α-cristobalite SiO2(101) surface with 4.9 single silanol groups per nm², C atom (in C4H12N, which has no bond to the surface; bonded to 3 H and C; one of 2 alike) of reacted HNEt2 (turned into C4H12N (with H from the slab, with no bond to the surface)), coverage 0.61 per nm²; PBEsol ΔSCF on r2SCAN+rVV10 geometries (remark: not checked against measurements; other products may be lower); core-level C 1s binding-energy shift (relative to C bonded to 3 H and C in gaseous HNEt2) 0.30 eV